Simulation summary

r2SCAN predicts that Ce2GdSi6 (P6/mmm) has a K_0 of 89 GPa. r2SCAN gives GdFe3B2 (P6/mmm, #191) a K_0 of 166 GPa.